Simulation summary

When ordered YSb0.2P0.8 (#71) is calculated with SevenNet-l3i5 (machine-learned potential), the G_H is 42.19 GPa, the E_Hill is 108.1 GPa, the Hill-averaged Poisson ratio is 0.281, the longitudinal wave velocity of the polycrystalline aggregate is 5.412 km s⁻¹, the isotropic aggregate V_S is 2.989 km s⁻¹ and the Θ_D (elastic) is 342.5 K.